Computed values

| crystal | symmetry | system | theory | remark | result |
|---|---|---|---|---|---|
| 4H-SiC | P6_3mc, hexagonal | complex formed by a Mg substitutional on Si and a Si vacancy defect, on two quasi-cubic Si lattice sites, total spin moment 0 μB in the 0 charge state and 1 μB in the -1 charge state, a metastable rather than ground state in the 0 charge state | DD-r2SCAN | the same atoms are lower as another defect; may be a broken-symmetry spin state | (0/−) charge transition level above the VBM 0.81 eV; (0/−) charge transition level below the CBM 2.69 eV |
| Co(acac)3* → Co(acac)2* + acac* on Co(0001) | - | acac: acetylacetonate | optB88-vdW//rev-vdW-DF2 | the same calculation in rev-vdW-DF2 missed its lab check; close to its periodic image, so may depend on the cell's size; it probably has a faster way to split; no saddle, and the path may rise further | energy barrier of the proposed pathway from the adsorbed reactant 0.27 eV; maximum energy along the proposed reaction path, relative to the gas-phase reactant -2.28 eV |
| monoclinic HfO2 | - | complex formed by a Ba substitutional on Hf and a W substitutional on Hf, charge -1, spin 1/2, about C1 symmetry, nucleus: Hf with 7 O at 2.04 to 2.30 Å, 3.4 Å from the atom with the most spin | DD-PBE0 on HSE06 geometries | - | net unpaired spin inside the atomic Voronoi polyhedron 0.006 electrons |
| the reaction HCHO* → HCO* + H* on Rh(111) precovered with 9.9 CO per nm² | - | 1.01 nm² cell | harmonic transition-state theory on rev-vdW-DF2 | this method missed its lab check on clean surfaces' barriers; the barrier may be too high, as the path starts above the reactants' lowest state; any barrier to entering the layer is left out | log₁₀ of the reaction probability per gas-surface collision at 300 °C, without blocking by the layer -2.0 |
| reaction TiCpCl3(g) + 5 Al(C2H5)3(g) → Al3Ti(s) + AlCp(g) + AlCl3(g) + 15 C2H4(g) + 15/2 H2(g) | - | - | ωB97M-V with measured sublimation enthalpies and rev-vdW-DF2's formation energy of the solid | this method missed its lab check | ΔH_rxn(298 K) 12.46 eV |
| the reaction SiH3N(CH3)2* → SiH2N(CH3)2* + H* on Co/Si-terminated CoSi(100) precovered with 2.6 acac per nm² | - | 1.56 nm² cell, acac: acetylacetonate | harmonic transition-state theory on RPBE//rev-vdW-DF2 | any barrier to entering the layer is left out; may be too fast, as any rise to the separated fragments isn't counted | log₁₀ of the reaction probability per gas-surface collision at 300 °C, without blocking by the layer -16.1 |
| AlN | - | complex formed by a Ca substitutional on Al and an Al vacancy defect, spin-polarized, total moment 2 μB at charge state -2 and 1 μB at charge state -3, not the lowest-energy structure but a metastable one at charge state -2 | DD-r2SCAN | the pair isn't bound at some charges | generalised configuration coordinate offset ΔQ between the -2 and -3 charge states 1.30 amu^½ Å; largest shift in atomic position between the relaxed -2 and -3 charge states 0.12 Å |
| pristine (110) surface of rutile TiO2 | - | ordered monolayer of the thiol C6HF5S (R-SH → RS* + H*, R = pentafluorophenyl, H* on a surface anion) | BEEF-vdW on rev-vdW-DF2 geometries | not checked against measurements; sensitive to the slab's thickness; a small difference, which magnifies errors | ΔE_rxn per additional molecule for a coverage change from 2.09 to 2.61 nm⁻² (exothermic if negative) -0.2 eV |
| hydroxylated bixbyite In2O3(111), with 3.4 bridging OH per nm² | - | O atom (in CH3O; bonded to C, and to 2 In of the surface) of the adsorbed product of the step OH* + MeOH → OMe* + H2O, coverage 0.56 per nm² | r2SCAN ΔSCF on r2SCAN+rVV10 geometries | not checked against measurements; the product may have lower forms | O 1s core-electron binding energy shift (ΔCEBE) relative to O bonded to H and C in an isolated methanol molecule -4.03 eV; initial-state part of the O 1s shift (relative to O bonded to H and C in gaseous MeOH) -1.04 eV; final-state (screening) part of the O 1s shift (relative to O bonded to H and C in gaseous MeOH) -2.99 eV |
| near-interface carbon interstitial in SiO2/4H-SiC(11-20) | - | 0.7 Å inward from interface 2 in amorphous SiO2, bonded to 1 C + 1 O at q = +2 and to 1 O + 2 Si at q = -2 | r2SCAN meta-GGA | one site in one model; shallow levels aren't counted; includes a wider rearrangement of the stack | equilibrium defect charge at E_F − E_V = 0, referenced to the 4H-SiC valence band 2 e; stable charge state for E_F at the 4H-SiC conduction band minimum 0.00 e |
| orthorhombic Hf0.5Zr0.5O2 between TiN(111) electrodes with 5.6 more O per nm² | - | Hf atom (bonded to 6 O at 2.00 to 2.28 Å; 2.1 Å from the defect's centre; 2.8 Å into the orthorhombic Hf0.5Zr0.5O2 from the electrode's outer plane that the polarization points towards) at an O vacancy (3.9 Å into the orthorhombic Hf0.5Zr0.5O2 from the electrode's outer plane that the polarization points towards) in a stack | PBEsol ΔSCF on r2SCAN geometries | atoms' shifts narrowly missed their lab check; one small model of the interface; the oxide has a head-to-head domain wall; a final state screened by an electron from the metal, up to 1 eV under the poorly screened one; the oxide's binding energies are probably too high | ΔE_B(Hf 4f) relative to HfF4 vapor (solid referred to the Fermi level, vapor to the vacuum level) -8.76 eV |
| (110) MgF2 | - | reaction Mg* + 2 F* + 2 CF3COOH(g) → Mg vacancy + Mg(CF3COO)2(g) + 2 HF(g) at a top Mg atom (originally bonded to 5 F), surface unit cell of 1.58 nm² | ωB97M-V//r2SCAN+rVV10 | r2SCAN+rVV10 missed its lab check on which materials etch | total reaction energy per atom removed 5.07 eV |
| SnO2 in the amorphous state | - | reaction Sn-O + NH3 → Sn-NH2 + H-O of one molecule with one Sn-O bond, local geometry of one bond selected for a low transition state: length 2.01 Å, Sn–O–Sn angles involving it 132° and 138°, 6 O nearest neighbours at the attacked Sn, 3 Sn at the leaving O | r2SCAN+rVV10 | this method missed its lab check on reaction energies; a learned potential made the glass; other bonds change too; the search is unsure in glasses with a metal; the attacked bond doesn't fully break | reaction Gibbs energy at 25 °C and 1 bar partial pressure of each gas 0.21 eV; reaction Gibbs energy at 400 °C and 1 bar partial pressure of each gas 0.89 eV; reaction Gibbs energy at 900 °C and 1 bar partial pressure of each gas 1.77 eV |
| one F atom replacing one O atom in amorphous In-Zn oxide (In:Zn atomic ratio 1:5) | - | site mean | r2SCAN meta-GGA | a learned potential made the glass; not checked against measurements; a lower hop is often missed; one hop doesn't show how mobile it is; the sites that gave a value needn't be typical | minimum F jump barrier, charge state +1 1.55 eV |
| In2O3 (Ia-3) with H on 1.04% of the O sites (4.8×10²⁰ cm⁻³) | - | periodic array of neutral dopants, at the undoped r2SCAN lattice, no spin-orbit coupling | r2SCAN meta-GGA | not checked against measurements | Fermi level relative to the conduction band minimum of the undoped host at the same electron concentration with a jellium background 0.846 eV |
| amorphous Ni48Al12N40 | - | melt-quenched, begun with parallel moments | DFT (PBEsol) | some light atoms bonded to each other; partly a metal with trapped N2 molecules; its elements have begun to separate, so it may depend on the cell's size; not fully relaxed; a learned potential made the glass | typical nearest-neighbour Al–Al separation 3.00 Å; representative nearest-N distance for Al atoms 1.85 Å; representative nearest-Ni distance for Al atoms 2.47 Å; typical nearest-neighbour N–N separation 2.76 Å; representative nearest-Ni distance for N atoms 1.83 Å; typical nearest-neighbour Ni–Ni separation 2.41 Å |
| individual aluminum adatom on the surface of monolayer 1T-HfSe2 | - | - | DFT (PBEsol) | the same calculation in r2SCAN+rVV10 missed its lab check on barriers | hopping barrier along the easiest diffusion direction 0.236 eV |
| BAs | F-43m, cubic | under uniaxial compression along [110], all other stress components relaxed | r2SCAN meta-GGA | - | transverse strain ε_[001] under an applied compressive strain of 0.8% 0.2 %; transverse strain ε_[001] under an applied compressive strain of 2% 0.4 %; transverse strain ε_[001] under an applied compressive strain of 4% 0.9 %; transverse strain ε_[001] under an applied compressive strain of 6% 1.3 %; transverse strain ε_[001] under an applied compressive strain of 8% 1.8 %; transverse strain ε_[001] under an applied compressive strain of 10% 2.1 % |
| additional B atom in a-TaN | - | in one cell, at the highest saddle of the easiest endless path, with nearby atoms N 2.02, N 2.09, Ta 2.14, Ta 2.20, Ta 2.21, Ta 2.36, Ta 2.43 Å away | r2SCAN meta-GGA | a learned potential made the glass | q_Bader(B) -0.75 e; approximate partial molar volume of boron (per atom) 6.8 Å^3; largest displacement of any host atom (here Ta) 0.89 Å |
| hydrogen-terminated germanium (111) with one Ge-H bond per top-layer atom | - | etch step (*Ge)GeH3 + *Ge-H → *Ge + *Ge + GeH4(g) (GeH4 leaving, with a neighbour's H; once the site has reacted with 2 H2), 1.25 nm² supercell | HSE06-D3(BJ)//r2SCAN+rVV10 | r2SCAN+rVV10 missed its lab check on barriers | E_a 1.36 eV |
| monoclinic ZrO2 | P21/c | C on O's site next to Ta on Zr's site, charge -1, on the O site with 4 Zr at 2.15 to 2.27 Å | r2SCAN meta-GGA | - | mean Bader charge on the 2 O atoms in the lower-valued of 2 groups at 2.3 Å from the defect centre -1.34 e; Bader charge of one O atom 2.3 Å from the defect center (higher value of the 2 types at that distance) -1.28 e; atoms-in-molecules (AIM) charge of one oxygen atom 2.6 Å from the defect's center -1.28 e; atoms-in-molecules (AIM) charge of one zirconium atom 2.6 Å from the defect's center 2.52 e; atoms-in-molecules (AIM) charge of one zirconium atom 2.7 Å from the defect's center 2.54 e; atoms-in-molecules (AIM) charge of one oxygen atom 2.7 Å from the defect's center -1.34 e |
| aqueous acid attack by H3O⁺ on cluster-modeled GaN (GaCl2(H2O)-NH2) with hydrolytic Ga-N bond rupture | - | with 3 extra water molecules treated explicitly, 1 mol L⁻¹ etchant, via hydrolysis | r2SCAN-D4/SMD//B3LYP-D4 | this method missed its lab check; includes the metal's uptake of water; the metal may hold too few waters | ΔG of the reactant complex vs. separated reactants (25 °C) 11.7 kJ mol⁻¹ |
| zero-bias MIM junction of FE Hf0.5Zr0.5O2(001) (Pca2_1) with Mo(110) on both sides | - | 8 cation planes thick, ordered alloy, bcc Mo strained to fit the film, abrupt single-domain model, polarization counted from cubic fluorite, polarized from bottom to top, one added O atom between cation planes 3 and 4 from the bottom, one per 79 Å², neutral cell, planes counted from the interface the polarization points away from | r2SCAN+rVV10 | not checked against measurements | average cation charge from Bader analysis in cation layer 1 2.45 e; average cation charge from Bader analysis in cation layer 2 2.67 e; average cation charge from Bader analysis in cation layer 3 2.67 e; average cation charge from Bader analysis in cation layer 4 2.67 e; average cation charge from Bader analysis in cation layer 5 2.67 e; average cation charge from Bader analysis in cation layer 6 2.67 e |
| amorphous indium-gallium oxide (2:1 In:Ga) | - | O atom (bonded to 3 In; 2.76 Å from the defect) at interstitial H (charge -1; as H on metal; nearest metals In at 1.7 Å, In at 2.7 Å, In at 2.9 Å, In at 3.3 Å and In at 3.4 Å) | r2SCAN meta-GGA | not checked against measurements; a learned potential made the glass; usually not the lowest form at this charge; includes a lasting rearrangement of the glass; without the cell's charged background, about 0.2 eV higher per unit of positive charge; with the core hole its sign may differ | O 1s binding energy shift in the initial-state approximation, relative to the O mean in the pristine film -0.16 eV; ΔE_B(O 1s, initial state) with respect to the same site in the defect-free cell 0.06 eV |
| Nb(110) at a terrace loading of 7.3 F/nm² | - | etch step *NbF3 + *F → NbF4(g) (the Nb is an adatom, and takes F from the terrace), surface unit cell of 1.23 nm² | RPBE//r2SCAN+rVV10 | not checked against measurements; the saddle may be that of another motion | E_a 0.39 eV; reverse barrier from the adsorbed products 0.45 eV |
| B diffusion along the Σ13 (431)[-111] symmetric tilt grain boundary in bcc W | - | - | DFT (PBEsol) | the same calculation in r2SCAN missed its lab check | energy barrier for interstitial boron migration parallel to [-111] 0.95 eV; energy barrier for interstitial boron migration parallel to [2-57] 3.09 eV |
| amorphous Si28B24N54C8H10 cell representing SiBCN with 8 at.% H | - | reaction B-N + HBr → B-Br + H-N of one molecule with one B-N bond, at one 1.44 Å bond picked as typical, with the attacked B bonded to 2 N and 1 C, and the leaving N to 2 B and 1 Si at angles of 98° and 129° to the bond, at the transition state | r2SCAN+rVV10 | the glass is a bond-switching model; the attacked bond doesn't fully break | imaginary frequency ν‡ with the rest of the glass network frozen 934 1/cm; B–N distance (attacked atom to leaving atom) 1.54 Å; distance between the attacked B and the Br of the molecule 2.11 Å; separation of the migrating hydrogen from the molecule-derived bromine 1.59 Å; d(N_leaving–H_transferred) 1.67 Å |
| alpha-quartz SiO2 | P3_221, trigonal | complex formed by a Zr substitutional on Si and interstitial Li, charge 0, spin 1/2, about C2 symmetry, nucleus: Li with 4 O at 1.82 to 2.00 Å and 1 Si at 2.59 Å, part of the defect, 2.91 Å from the atom with the most spin | r2SCAN on HSE06 geometries | - | isotropic HFCC of ⁷Li 10.5 MHz; axial component b of the ⁷Li hyperfine tensor (A∥ = A_iso + 2b) 0.76 MHz; ⁷Li quadrupole coupling constant (QCC) -0.16 MHz; net unpaired spin inside the atomic Voronoi polyhedron 0.007 electrons |
| amorphous indium-zinc oxide (1:2 In:Zn) | - | O atom (of a hydroxyl; neighbours Zn at 2.02 Å (which has 4 O), In at 2.16 Å (5 O), In at 2.34 Å (6 O); H at 1.010 Å; 1.01 Å from the defect) at interstitial H (charge +1; as a hydroxyl; nearest metals Zn at 2.4 Å, Zn at 2.6 Å, Zn at 2.6 Å, In at 2.7 Å and In at 2.8 Å), 1 eV smearing, energy calibration from the experimental ZnO peak position | LAK with a full core hole on r2SCAN geometries | such values missed their lab check; a learned potential made the glass | rising-edge energy at 0.25 Mb in the O K-edge absorption spectrum 533.16 eV; intensity-weighted mean energy of the O K-edge absorption (528–548 eV) 539.68 eV; location of the 1st of 2 maxima in the O K-edge absorption cross-section 535.5 eV; energy of the 2nd of 2 maxima in the oxygen K-edge X-ray absorption spectrum 539.7 eV |
| antipolar orthorhombic (Pbca) HfO2 with Ti on 6.25% of the cation sites | - | clamped to the polar phase's (001) plane at +2% biaxial strain, in its own lowest orientation, one quasi-random Hf30Ti2O64 cell | r2SCAN+rVV10 | - | volume per cation 33.25 Å^3; mean biaxial stress (tension positive) 8.0 GPa |
| ZnO | - | complex formed by an Al substitutional on Zn and a Li substitutional on Zn, charge 0, Cs symmetry, local vibrational mode: the 5th highest of 10, in a phonon gap | r2SCAN meta-GGA | its lab check passed, but had no case like this | harmonic isotopic shift on replacing ¹⁶O with ¹⁸O at a site 1.96 Å from the defect's Li -1.7 1/cm |
| the reaction CH3CH2I* → CH3CHI* + H* on Ir(111) precovered with 2.5 Me-amd per nm² | - | 1.61 nm² cell, Me-amd: N,N'-dimethylacetamidinate | RPBE//rev-vdW-DF2 | not checked against measurements | reaction energy E_rxn, non-interacting separate adsorbates 0.64 eV |